crystal & theory & remark & E_seg relative to the most stable bulk Nb site (negative = bound) [eV] \\
\hline
O diffusion along the Σ5(210)[001] symmetric tilt GB in bcc Nb & r2SCAN & this method missed its lab check & -0.33 \\